First-principles data

Compound; Symmetry; Case; Theory; D(E) averaged from about 0.4 eV below to about 0.4 eV above E_F [states/eV per atom]
TiAg2F8; P-3m1; -; rSCAN; 0.139
rhombohedral Hf4MoC3N2; R-3m; neutral vacancy on the Hf sublattice (site 1 of 2), 30-atom cell; SG4; 0.230
tetragonal HfNi2Si2; I4/mmm; Ca dopant on a Hf site, 1 in 5; OFR2; 0.569
Nb2GaN; P63/mmc; -; vdW-DF2; 0.506